First-principles data

With HSE06 hybrid DFT, we obtain for neutral lanthanum on the zinc site in La4Zn2In in R-3m, #166 (relative to the pure elements, supercell of 28 atoms) (remark: doubtful: it includes the strain energy of another functional's geometry) a defect formation enthalpy ΔH_f of 1.4 eV. Calculations on a neutral silicon vacancy defect (9-fold site) in HfMoSi4 in P4/mmm, #123 (relative to the pure elements, supercell of 24 atoms) with LAK (remark: doubtful: it includes the strain energy of another functional's geometry) yield a defect formation enthalpy ΔH_f of 1.8 eV. Calculations on a neutral native lithium interstitial in lithium hexafluoroplumbate(IV) in R3, #146 (relative to the pure elements, supercell of 36 atoms) with r2SCAN meta-GGA yield a defect formation enthalpy ΔH_f of -3.9 eV. With HSE06 hybrid DFT, we obtain for a neutral tin vacancy defect (next to 2 S and 4 Te) in HfSnS2Te2 in Cm, #8 (relative to the pure elements, supercell of 36 atoms) (remark: doubtful: it includes the strain energy of another functional's geometry) a defect formation enthalpy ΔH_f of 1.6 eV. Calculations on a neutral native gallium interstitial in Ba2Ga3Al4Ge in P-4m2, #115 (relative to the pure elements, supercell of 40 atoms) with HSE06 hybrid DFT (remark: doubtful: it includes the strain energy of another functional's geometry) yield a defect formation enthalpy ΔH_f of 2.5 eV. With DFT-LDA, we obtain for a neutral P vacancy in In3Ga2P2Sb3 in C2 (30-atom cell, from the pure elements) (remark: doubtful: it includes the strain energy of another functional's geometry) a defect formation enthalpy ΔH_f of 2.7 eV. With r²SCAN+SOC, we obtain for a neutral hafnium vacancy defect (site 1 of 3) in Hf5TiC2N4 in P-3m1, #164 (relative to the pure elements, supercell of 36 atoms) (remark: doubtful: it includes the strain energy of another functional's geometry) a defect formation enthalpy ΔH_f of 5.0 eV. Calculations on neutral sulfur on the germanium site (site 3 of 5) in SnGe5SSe5 in Pm, #6 (relative to the pure elements, supercell of 24 atoms) with PET-OMat-S (machine-learned potential) yield a defect formation enthalpy ΔH_f of 1.4 eV. With DFT-LDA, we obtain for a neutral Si vacancy (next to 4 Si) in Ge5Si5C2 in P3m1 (36-atom cell, from the pure elements) (remark: doubtful: it includes the strain energy of another functional's geometry) a defect formation enthalpy ΔH_f of 2.3 eV. With PET-MAD-S 1.6 (machine-learned potential), we obtain for a neutral zinc vacancy defect (site 2 of 4) in Zn7S6Se in Imm2, #44 (relative to the pure elements, supercell of 28 atoms) a defect formation enthalpy ΔH_f of 4.8 eV. Calculations on a neutral interstitial hydrogen atom in RuPb3O6 in Cmc21, #36 (relative to the pure elements, supercell of 40 atoms) with rVV10 yield a defect formation enthalpy ΔH_f of -0.5 eV. Calculations on a neutral sulfur vacancy defect (site 1 of 2) in ordered CdS0.25Se0.75 in P3m1, #156 (relative to the pure elements, supercell of 48 atoms) with r2SCAN meta-GGA yield a defect formation enthalpy ΔH_f of 3.2 eV. With BEEF-vdW, we obtain for a neutral tellurium vacancy defect (site 1 of 4) in Ge3STe2 in P1, #1 (relative to the pure elements, supercell of 48 atoms) (remark: doubtful: it includes the strain energy of another functional's geometry) a defect formation enthalpy ΔH_f of 0.7 eV. Calculations on a neutral iridium vacancy defect in ZrIrRhIn in I-4m2, #119 (relative to the pure elements, supercell of 32 atoms) with r²SCAN+D3(BJ)-ATM+SOC (remark: doubtful: it includes the strain energy of another functional's geometry) yield a defect formation enthalpy ΔH_f of 1.9 eV. Calculations on neutral titanium on the gold site in Ti4AuInN2 in P-6m2, #187 (relative to the pure elements, supercell of 32 atoms) with r2SCAN meta-GGA yield a defect formation enthalpy ΔH_f of 0.7 eV. With SevenNet-l3i5 (machine-learned potential), we obtain for neutral indium on the antimony site (site 2 of 5) in In3Al3PSb5 in P3m1, #156 (relative to the pure elements, supercell of 36 atoms) a defect formation enthalpy ΔH_f of 1.2 eV. Calculations on a neutral bromine vacancy defect in FrNiBr3 in P63/mmc, #194 (relative to the pure elements, supercell of 30 atoms) with DFT (PBEsol) yield a defect formation enthalpy ΔH_f of 1.7 eV. Calculations on a neutral La vacancy (18-fold site) in La3Ag5Zn6 in C2/m (28-atom cell, from the pure elements) with HSE06 hybrid DFT (remark: doubtful: it includes the strain energy of another functional's geometry) yield a defect formation enthalpy ΔH_f of 2.6 eV. With HSE06 hybrid DFT, we obtain for a neutral arsenic vacancy defect (site 2 of 2) in cadmium diarsenide in Pna21, #33 (24-atom supercell, Cd-rich conditions) (remark: doubtful: it includes the strain energy of another functional's geometry) a defect formation enthalpy ΔH_f of 2.0 eV. With PET-OMAD-S (machine-learned potential), we obtain for neutral indium on the bismuth site (site 1 of 2) in Ni2InBi in P-6m2, #187 (relative to the pure elements, supercell of 36 atoms) a defect formation enthalpy ΔH_f of -0.4 eV. With r2SCAN meta-GGA, we obtain for a neutral Ba vacancy (13-fold site) in Ba5Bi2P in P-1 (32-atom cell, from the pure elements) a defect formation enthalpy ΔH_f of 0.5 eV. Calculations on neutral scandium on the selenium site (5-fold site) in MgY3Sc3Se8 in R-3m, #166 (relative to the pure elements, supercell of 30 atoms) with DFT-LDA (remark: doubtful: it includes the strain energy of another functional's geometry) yield a defect formation enthalpy ΔH_f of 3.4 eV. With DFT (PBEsol), we obtain for neutral zirconium on the hafnium site in Hf3Zr3TiN8 in R-3m, #166 (relative to the pure elements, supercell of 30 atoms) a defect formation enthalpy ΔH_f of 0.0 eV. Calculations on a neutral Zr-on-In antisite in Zr4Au3In in P4/mmm (32-atom cell, from the pure elements) with r²SCAN+SOC yield a defect formation enthalpy ΔH_f of 1.0 eV. Calculations on a neutral hafnium vacancy defect (14-fold site) in Hf6BGe2 in P31m, #157 (relative to the pure elements, supercell of 27 atoms) with PET-OMat-S (machine-learned potential) yield a defect formation enthalpy ΔH_f of 3.0 eV. With r2SCAN meta-GGA, we obtain for neutral carbon on the sulfur site (next to 3 Sc and 3 Y) in YSc3C2S2 in P3m1, #156 (relative to the pure elements, supercell of 32 atoms) a defect formation enthalpy ΔH_f of 6.5 eV. Calculations on a neutral aluminum vacancy defect (site 3 of 3) in Al3PAs2 in C2, #5 (relative to the pure elements, supercell of 48 atoms) with HSE06 hybrid DFT (remark: doubtful: it includes the strain energy of another functional's geometry) yield a defect formation enthalpy ΔH_f of 5.6 eV. Calculations on a neutral Pd vacancy in Hf2PdH2 in I4/mmm (25-atom cell, from the pure elements) with PET-MAD-S 1.6 (machine-learned potential) yield a defect formation enthalpy ΔH_f of 2.6 eV. Calculations on a neutral zirconium vacancy defect in Hf2ZrAl in P4/mmm, #123 (relative to the pure elements, supercell of 32 atoms) with optPBE-vdW (remark: doubtful: it includes the strain energy of another functional's geometry) yield a defect formation enthalpy ΔH_f of 2.1 eV. Calculations on a neutral antimony vacancy defect in Au5SiSb in P4/mmm, #123 (relative to the pure elements, supercell of 28 atoms) with WC (remark: doubtful: it includes the strain energy of another functional's geometry) yield a defect formation enthalpy ΔH_f of 1.2 eV. Calculations on a neutral arsenic vacancy defect in BaHfAs2 in R-3m, #166 (relative to the pure elements, supercell of 28 atoms) with HSE06 hybrid DFT (remark: doubtful: it includes the strain energy of another functional's geometry) yield a defect formation enthalpy ΔH_f of 3.2 eV. With r2SCAN meta-GGA, we obtain for neutral platinum on the palladium site in Ti2MnPt2PdAl2 in P-4m2, #115 (relative to the pure elements, supercell of 32 atoms) (remark: doubtful: it includes the strain energy of another functional's geometry) a defect formation enthalpy ΔH_f of -0.3 eV.